Calculated properties

At the r2SCAN level, an O atom (bonded to 3 In; 3.34 Å from the defect) at an O vacancy (charge +2; the missing O was bonded to 1 In, 1 Ga and 1 Zn; nearest metals Zn at 2.3 Å, In at 2.6 Å, Ga at 2.7 Å, Zn at 3.2 Å and In at 3.4 Å) in amorphous InGaZnO4 (remark: not checked against measurements; a learned potential made the glass; without the cell's charged background, about 0.2 eV higher per unit of positive charge; with the core hole its sign may differ) shows an initial-state ΔBE(O 1s) vs. the O mean in the defect-free film of -0.16 eV and an initial-state oxygen 1s core-electron binding energy minus that of the same atom without the defect of 0.04 eV.